Calculated properties

We ran r²SCAN+rVV10 on AlCu2GeTe4 (I-42m, no. 121) and found that its V/N is 27.9 Å³/atom.